Task: estimate the GGA-PBEsol result for BiPd4Pt (100) (space group C2/m) (d_slab = 9.3 Å).
Answer: workfunction 4.90 eV

Q: What does GGA-PBEsol give for the (101) surface of TiZn (space group P4/mmm) (9.0 Å film)?
A: The workfunction is 4.42 eV.